Benchmark for Sr3In2P4 (Pnnm)

Density: calculated: r2SCAN+rVV10 4.27 g/cm³; HSE06 4.21 g/cm³; r²SCAN 4.2 g/cm³ | lab: 4.28 g/cm³ (orthorhombic, X-ray density)